Simulation summary

A vacancy–vacancy defect pair (v_{O}–v_{In}) in InGaZnO4 [#10] (with its cations ordered, on the In site with 6 O neighbours at a mean 2.19 Å and the O site with 3 In + 1 Zn neighbours at a mean 2.12 Å, net spin 1 μB at charge +2 and 2 μB at charge +1, in a metastable form at charge +1) was studied in r2SCAN (remark: one charge is never the lowest (negative U); a lower electronic state was found; one charge would lose its carrier to a band; from an extrapolated curve; such values missed their lab check), where its lattice relaxation energy in charge state +1, starting from the relaxed structure of charge state +2 equals 0.69 eV and its Huang–Rhys factor on the q = +1 potential energy surface, starting from the q = +2 structure equals 38. Within ωB97X-D3(BJ), the gas-phase oxidative addition Rh(CH2CHCH2)(CO) + HCl → RhH(CH2CHCH2)Cl(CO) is found to have a Hirshfeld partial charge on the Rh atom of the first reactant of 0.19 e, a reacting Cl-H bond distance in reactant 2 of 1.28 Å, a Mayer bond order of the reacting Cl-H bond in the second reactant of 0.99 and a Hirshfeld partial charge on the Cl atom of the second reactant of -0.13 e. The reaction O-SiH(NMe2)2* + H → O-Si(NMe2)2* + H2 (hydrogen abstraction by a radical; following O-H* + SiH(NMe2)3 → O-SiH(NMe2)2* + HNMe2; the grafted Si is bonded to one O of the surface) on hydroxylated α-cristobalite SiO2(101) with 4.9 single silanols per nm² (1.63 nm² cell) was studied in transition-state theory on RPBE//r²SCAN+rVV10 (remark: not checked against measurements), where its base-10 logarithm of the per-site rate (s⁻¹, per free site) of barrier crossing from the gas at 1 Torr and 100 °C equals 5.7. Within HSE06-D3(BJ)//r²SCAN+rVV10, the reaction [C5H7O2]* + Mo(MeCp)(CO)2(NO) → [C5H7O2]Mo(MeCp)(CO)(NO)* + CO (Mo(MeCp)(CO)2(NO) = dicarbonyl(methylcyclopentadienyl)(nitrosyl)molybdenum) at a full inhibitor layer of acetylacetone (enol) (bound by Hacac + NH2* → C5H7O2* + NH3; 3.4 per nm²) on amorphous Si3N4 with 4.3 NH2 and 4.3 NH per 100 Å² of surface (1.16 nm² cell) (remark: not checked against measurements; from a constrained structure, not a true saddle; its edge-sharing tetrahedra may be unusually reactive; one patch of a glass that a learned potential made; the slab has a lower form) is found to have a ΔETS (vs. separated reactants) of 1.17 eV and an activation barrier from the adsorbed state of 1.81 eV. thermally activated (plasma-free) ALD of WSi2 on tetragonal WSi2(112) with Si termination, half-cycles in the order W(C6H6)2, SiH3CH3 (doses: 10 Pa for 2 s then 100 Pa for 10 s, with 5 s purges) was studied in a mean-field microkinetic model on rev-vdW-DF2 (worse than guessing on published processes) (remark: this model missed its lab check; the model has no sink for the precursor's carbon, so any that stays limits growth; saturation is unsure, as dense layers rebuild the surface; no growth of WSi2, with solid C favoured; that may be false, as this functional puts deposition too far uphill), where its net growth per cycle (GPC) of Si at 300 °C equals 0.00 atoms/nm², its net growth per cycle (GPC) of W at 300 °C equals 0.00 atoms/nm², its net growth per cycle (GPC) of Si at 400 °C equals 0.00 atoms/nm² and its net growth per cycle (GPC) of W at 400 °C equals 0.00 atoms/nm². Within LDA, Y-doped polar orthorhombic HfO2 (Pca2₁) with Y on 6.25% of cation sites and charge-compensating vacancies on 1.56% of O sites (stress-free, one quasi-random Hf30Y2O63 cell, uniform polarization reversal through the tetragonal structure) (remark: not checked against measurements; the tetragonal structure is distorted) is found to have a ferroelectric switching energy barrier of 60.2 meV per formula unit and an energy difference between the reversed and initial states at fixed dopant positions of 16.2 meV per formula unit. Within r²SCAN+rVV10, antipolar orthorhombic (Pbca) Hf0.5Zr0.5O2 with Sm on 12.5% of the cation sites and compensating vacancies on 3.12% of the O sites (stress-free, one quasi-random Hf14Zr14Sm4O62 cell) is found to have a volume per cation of 34.44 Å^3. An In atom (bonded to 6 O; 3.93 Å from the defect) at an O vacancy (charge +2; the missing O was bonded to 2 In and 2 Ga; nearest metals Ga at 2.2 Å, In at 2.6 Å, In at 2.7 Å, Ga at 2.7 Å and Ga at 3.4 Å) in amorphous In-Ga oxide (In:Ga = 2:1) was studied in LAK on r²SCAN geometries (remark: such values missed their lab check, which had only other elements; a learned potential made the glass), where its C_Q(¹¹⁵In) equals 192 MHz. Within r²SCAN+rVV10, the reaction Si-CH3 + H2 → Si-H + CH4 of one molecule with one Si-CH3 bond in porous OSG (SiCOH) with CH3/Si = 2/3 (Si27C18O45H54 cell) (at one 1.84 Å bond picked as typical, with the attacked Si bonded to 3 O and 1 C, and the leaving C to 3 H and 1 Si at angles of 111°, 111° and 112° to the bond, with the molecule beside it, before it reacts) (remark: the glass is a bond-switching model) is found to have a Bader charge on the attacked Si atom of 3.17 e, a Bader charge on the leaving C atom of -0.72 e, a q_Bader(attacking H of the molecule) of 0.00 e and a q_Bader(transferred H) of 0.00 e. Within transition-state theory on r²SCAN+rVV10, the reaction Ru(cymene)(chd) → C16H21Ru* + H* (by C-H scission; Ru(cymene)(chd) = (1,3-cyclohexadiene)(p-cymene)ruthenium) on bare Ru(0001) (1.01 nm² cell, gas at 10 Pa) (remark: this method missed its lab check on sticking probabilities; a higher saddle may lie on the way; assumes that the H is carried off; crowded by its periodic images; the adsorbed molecule has a nearly broken bond; with estimated vibrations) is found to have a lg(r_net / s⁻¹) per site, competing pathways excluded, T = 150 °C of 2.4, a lg(r_net / s⁻¹) per site, competing pathways excluded, T = 250 °C of 3.9, a lg(r_net / s⁻¹) per site, competing pathways excluded, T = 350 °C of 4.1 and a lg(r_net / s⁻¹) per site, competing pathways excluded, T = 450 °C of 4.0. Within RPBE//r²SCAN+rVV10, the etch step *MoO + *O → MoO2(g) (the Mo is an adatom, and takes O from the terrace) on Mo(110) with 0.9 O/nm² on the terrace (1.12 nm² cell) (remark: not checked against measurements; a higher saddle may lie on the way; its electronic state is in doubt; other bonds change too) is found to have an activation energy Ea of 0.50 eV and a backward barrier from the adsorbed product state of 0.41 eV. The reaction O-H* + RuO4 → O-RuO3(OH)* on amorphous HfO2 with 6.7×10¹⁴ OH/cm² (1.19 nm² cell) was studied in r²SCAN+rVV10 (remark: one patch of a glass that a learned potential made), where its dTS(H–O) of the bond formed in the reaction equals 1.18 Å, its dTS(Ru–O) of the bond formed in the reaction equals 2.03 Å, its dTS(O–H) of the bond cleaved in the reaction equals 1.24 Å, its lower limit of the transition-state imaginary frequency equals 1383 cm^-1 and its zero-point correction to the activation energy measured from the separated reactants equals -0.08 eV. the gas-phase dissociative electron attachment e⁻ + HCOOMe → CH3OCO⁻ + H (parent molecule: methyl formate) was studied in B2GP-PLYP-D3(BJ)//ωB97X-D3(BJ) (remark: not checked against measurements), where its Eth (thermochemical, 0 K) equals 2.91 eV. Within r²SCAN+rVV10, a free-standing (110) film of 6 cation layers cut from tetragonal (P42/nmc) ZrO2 (indexed on a 3.6 × 3.6 × 5.2 Å cell, in-plane lattice relaxed, with areas as cut, bare) (remark: not checked against measurements; the k-mesh can miss a band edge) is found to have a mean electron affinity χ of the two faces, referenced to the bulk conduction band minimum of 3.61 eV. HfCl4 adsorbed on a full inhibitor layer of trimethylamine (bound by NMe3 → C3H8N* + ½ H2; 3.4 per nm²) on clean W(110) (1.48 nm² cell) was studied in transition-state theory on optB88-vdW//r²SCAN+rVV10 (remark: not checked against measurements; it binds more strongly between the inhibitors; rates may be too high at low temperature; with estimated vibrations), where its kB T² d ln k_des/dT for molecular desorption at 250 °C equals 0.45 eV, its log10 of the rate constant for non-dissociative desorption in s⁻¹ at 150 °C equals 11.1, its log10 of the rate constant for non-dissociative desorption in s⁻¹ at 250 °C equals 12.2 and its log10 of the rate constant for non-dissociative desorption in s⁻¹ at 350 °C equals 12.8. An O atom (neighbours Ga at 1.86 Å (which has 5 O), Zn at 1.88 Å (4 O), In at 2.20 Å (5 O); 3.08 Å from the defect) at an O vacancy (charge 0; the missing O was bonded to 3 In; nearest metals In at 1.8 Å, In at 2.0 Å, In at 2.6 Å, Ga at 3.4 Å and Ga at 4.0 Å) in amorphous In-Ga-Zn-O (In:Ga:Zn = 1:2:1) (1 eV broadening, energy scale calibrated to ZnO's measured peak) was studied in r²SCAN with a full core hole (remark: such values missed their lab check; a learned potential made the glass; includes a lasting rearrangement of the glass), where its O K-edge absorption onset at a cross section of 0.25 Mb equals 531.81 eV, its spectral centroid Ec of the oxygen K-edge absorption in the range 528 to 548 eV equals 538.79 eV, its oxygen K-edge absorption peak energy (1st of 5 peaks) equals 533.7 eV, its position of the 2nd of 5 oxygen K-edge absorption peaks equals 535.3 eV, its O K-edge photoabsorption peak location (no. 3 of 5) equals 537.4 eV and its position of the 4th of 5 absorption peaks at the O K edge equals 541.3 eV.